Computed values

amorphous oxide with a metal composition of In:Ga:Zn = 2:1:1, O atom (of those within 4 Å) whose 1s level changes most at interstitial H (charge -1) by r²SCAN (remark: such values missed their lab check; a learned potential made the glass; some sites include a lasting rearrangement of the glass; most sites probably have a lower form) -> ¹⁷O C_Q magnitude (mean of the 3 sites with 2 In and 2 Zn neighbors) 2.88 MHz, size of the quadrupole coupling C_Q of ¹⁷O (mean over the 3 sites where it's bonded to 1 In, 1 Ga and 1 Zn) 4.37 MHz
β-Ga2O3:Si (C2/m) with [Si] = 3.2×10²¹ cm⁻³ (8.33% of the Ga sites), ordered array of neutral impurities, 4 nearest-neighbor O, pure host's r2SCAN lattice, spin-orbit coupling neglected by TASK on r2SCAN geometries (remark: not checked against measurements) -> host-core-aligned shift of the valence band maximum (VBM) with doping -0.089 eV, fraction of spectral weight preserved at the valence band edge 86 %, projection of the VBM state onto Si 0.2 %, doping-induced conduction band edge shift (aligned at the host cores) -0.171 eV, band-unfolding weight of the CBM state 98 %, fraction of the conduction band edge state on silicon 2.2 %
formation of adsorbed Cp and SiCl3 from adsorbed cyclo[CH(SiCl3)CHCHCHCH] on silicon-terminated hexagonal MoSi2(10-11) by harmonic transition-state theory on optB88-vdW//rev-vdW-DF2 (remark: the same calculation in rev-vdW-DF2 missed its lab check on barriers) -> decadic logarithm of the forward rate coefficient in s⁻¹ at 200 °C -5.1, decadic logarithm of the forward rate coefficient in s⁻¹ at 300 °C -1.8, decadic logarithm of the forward rate coefficient in s⁻¹ at 400 °C 0.6, log10 k_b (s⁻¹ per site, unit coverages) at 300 °C -0.5, log10 of the reaction probability per gas-surface collision at 300 °C -8.3
gas-phase reaction Mo(NMe2)4 + HF → MoF(NMe2)3 + HNMe2 by r2SCAN-D4//ωB97M-V (remark: not checked against measurements; the saddle lies below the separated products; the reactants first form a complex; a lower saddle may have been missed; the barrier from the reactants' complex may be much higher) -> enthalpy of activation at 298 K (one step, relative to separated reactants) -52.6 kJ/mol
one C atom on free-standing monolayer 1H-WS2 with one S vacancy in the upper face by r2SCAN+rVV10 (remark: r2SCAN+rVV10 missed the one such barrier measured; bonds of the sheet break open) -> energy of the penetration transition state with respect to the isolated atom -1.79 eV
Σ5 (310) symmetric tilt grain boundary about the [001] axis in L12 Al3Sc, with Cu substituting for Sc, solute coverage of 1.89 nm⁻² by r²SCAN -> min. Cu-Al interatomic distance, d_min 2.44 Å, min. Cu-Sc interatomic distance, d_min 2.89 Å, solute-induced expansion normal to the boundary (relative to the clean boundary) 0.00 Å
O interstitial in amorphous In-Ga-Zn-O (In:Ga:Zn = 5:1:3), at a site where it rests at charge 0 as a peroxide ion, with O bonded to Ga at 1.92 Å, In at 2.46 Å, In at 2.61 Å, and O bonded to Zn at 2.11 Å, In at 2.15 Å, Fermi level at the conduction band minimum, against ½O2 by DD-PBE0 (remark: a learned potential made the glass; not checked against measurements, and a related check on crystals missed; a single hole may be bound too weakly; one site in one model) -> defect formation energy, q = -1 0.08 eV
Si0.5Ge0.5(100)-(2×1) with one H per dimer atom, after adsorption of 0.8 HCl per nm², periodic surface cell, 1.23 nm² in area by r2SCAN+rVV10 (remark: a rebuilt layer, which a real surface needn't reach; one random arrangement of the alloy) -> total number of ruptured back bonds in the cell 1
an isolated pair of neutral Mo and Re atoms, lowest electronic state found, classical scattering by the repulsive part of the potential, Mo striking Re at rest, by laboratory energy by scalar-relativistic r2SCAN (remark: not checked against measurements) -> nuclear stopping cross-section ε_n at an incident energy of 152 eV 318 eV Å², nuclear stopping cross-section ε_n at an incident energy of 455 eV 655 eV Å², nuclear stopping cross-section ε_n at an incident energy of 1515 eV 1310 eV Å², nuclear stopping cross-section ε_n at an incident energy of 4546 eV 2210 eV Å²
amorphous SiO2 with 4.1 OH per nm², reaction O-H* + O-AlEt2* → (O)2AlEt* + C2H6 (later ligand exchange; following O-H* + AlEt3 → O-AlEt2* + C2H6; the grafted Al is bonded to one O and one OH of the surface), 1.45 nm² cell by transition-state theory on r2SCAN+rVV10 (remark: this method missed its lab check on barriers; a higher saddle may lie on the way; one patch of a glass that a learned potential made) -> log10 of the rate constant in s⁻¹ at 100 °C 5.7, log10 of the rate constant in s⁻¹ at 200 °C 7.1, log10 of the rate constant in s⁻¹ at 300 °C 7.9, log10 of the rate constant in s⁻¹ at 400 °C 8.6
single F-for-O substitution in an amorphous oxide with cation composition In:Ga:Zn = 4:1:1, original O-site coordination: 1 Ga + 3 In at 1.98, 2.11, 2.23 and 2.43 Å, respectively by HISS (remark: a learned potential made the glass; not checked against measurements; one site in one model) -> energy of the oxygen vacancy filling reaction with half a molecule of F2 (defect charge +2 unfilled and +1 filled, Fermi level at the conduction band minimum, negative if favoured) -4.93 eV
4H-CSi (P63mc, #186), P_i center, 4H polytype, +1 charge state, free-carrier scattering neglected, directionally averaged by r2SCAN + T-matrix and Boltzmann transport (remark: this method missed its lab check on dopants that give free carriers; the defect's scattering is probably a little low; rough, as it's largely extrapolated to long waves) -> κ_lat(300 K) at a defect concentration of 1×10²¹ cm⁻³ 61.9 W/(m K)